zinc-blende GaAs (space group F-43m), Ni on Ga's site by DFT (r2SCAN) → shortest Ni–As separation, defect charge -1 2.33 Å, Ni off-site displacement, q = -1 0.08 Å, shortest Ni–As separation, defect charge -2 2.29 Å, Ni off-site displacement, q = -2 0.02 Å